Within SevenNet-0 (machine-learned potential), PtPdFe2 in No. 12 is found to have a frequency of the lowest Γ-point optical mode (negative values denote imaginary frequencies) of 91.83 cm-1.

Within PBEsol+D3(BJ), MgZn4CdO6 in P3m1 is found to have a calculated band gap of 0.33 eV.